HISS+SOC predicts that Ti2Se (space group P6_3/mmc, no. 194) has a lowest zone-center optical phonon frequency (negative if imaginary) of 111.4 cm^-1.

DFT (PBEsol) predicts that NaAgCdSnO4 (space group I-4, no. 82) has a lowest zone-center optical phonon frequency (negative if imaginary) of 34.83 cm^-1.

r2SCAN meta-GGA predicts that Co3Pt3Ni2 (space group Fmmm, no. 69) has a ρ_calc of 14.31 g/cm3, a mean distance to the closest neighbouring atom of 2.592 angstrom, a length of lattice vector a of 7.084 angstrom, a cell length b of 7.573 angstrom, a cell parameter along the c axis of 7.608 angstrom and an average distance between Co and its 12 nearest neighbours of 2.625 angstrom.

DFT (PBEsol) gives LaMo2Ge2C (space group P4/mmm, no. 123) a density of states within about 0.2 eV of the Fermi energy of 0.518 states/eV per atom, a G_Hill of 99.98 GPa, a Young's modulus (Voigt–Reuss–Hill average) of 250.7 GPa, a second-order elastic constant C11 of 380.1 GPa, a second-order elastic constant C12 of 82.74 GPa and a second-order elastic constant C13 of 86.99 GPa.